vacancy-ordered double perovskite TiRb₂Br₆; PET-OMat-S+D3(BJ) (machine-learned potential); Hill shear modulus: 7.35 GPa; Young's modulus E in the Hill approximation: 18.80 GPa; elastic tensor component C11: 20.24 GPa; elastic tensor component C12: 11.11 GPa; elastic tensor component C44: 10.13 GPa; Poisson's ratio (Hill): 0.279
trigonal Lu₂O₂Se [P-3m1], (11-20) facet, 7.4 Å film; TM; ionization energy: 4.54 eV
orthorhombic Cd₂Zn₂SSe₂Te [Amm2]; DFT (PBEsol); hole effective mass (harmonic mean over directions): 0.153 m₀; enthalpy of mixing ΔH_mix from the Amm2 end members Cd₄SSe₂Te and Zn₄SSe₂Te: 13.64 meV/atom; Hill shear modulus: 20.23 GPa; Young's modulus E in the Hill approximation: 54.16 GPa; highest phonon frequency at q = 0 for the cell used in the calculation: 254.2 cm-1; Poisson's ratio (Hill): 0.338
monoclinic WNb₅Ta [Cm]; PET-OMAD-S (machine-learned potential); polycrystalline shear wave velocity: 1.664 km/s; Debye temperature from elastic constants: 217.3 K
LuPdAl [P31m], Ni substituting for Pd (6-fold site), 1 in 9; HSE06 hybrid DFT; energy of substitution: 0.99 eV
rhombohedral IrLi₆KO₆ [R-3m]; r2SCAN meta-GGA; lattice parameter a: 8.152 Å; unit cell dimension c: 7.107 Å [lab value: a = 8.196, c = 7.1 Å (stuffed α-Li6UO6 type)]
NaInSb [P1]; PBE0 (remark: doubtful); theoretical widest gap in the density of states around E_F: 0.849 eV; theoretical HOMO-LUMO gap: 0.849 eV
cubic ZnAu₂Hf [Fm-3m]; r2SCAN meta-GGA; density of electronic states g(E) within roughly 0.2 eV on either side of the Fermi level: 0.395 states/eV per atom; ⟨v_F⟩: 7.622 10⁵ m/s
monoclinic HgPbBaO₂Br₂ [Cm], (010) facet, 10.3 Å film; HISS+SOC; CBM depth below vacuum: 2.14 eV
Al₂BaS₄, (100)-oriented slab, about 8 Å thick (on the ordered crystal's own axes); HSE06 hybrid DFT; theoretical lowest direct band-gap energy E_dir: 4.581 eV
CuAgLa₂, (110)-oriented slab, about 8 Å thick, with Li for the outermost Ag; DFT (PBEsol); density of electronic states g(E) within roughly 0.2 eV on either side of the Fermi level: 1.188 states/eV per atom
orthorhombic PtNbGe [Pnma]; SevenNet-l3i5 (machine-learned potential); heat of formation: -0.55 eV/atom